[PBEsol+D3(BJ)] trigonal Al1 As1 In2 N2 [P3m1, #156] (remark: doubtful: it includes the strain energy of another functional's geometry): E_form = -0.2 eV atom⁻¹
[LDA] rhombohedral Bi1 K1 Li1 Tl1 [R3m, #160]: E_form = -0.4 eV atom⁻¹
[PBEsol] rhombohedral Ge7 S5 Se2 [R-3m, #166]: E_form = -0.3 eV atom⁻¹
[rev-vdW-DF2] In2B2P3As [P3m1]: E_form = 0.1 eV atom⁻¹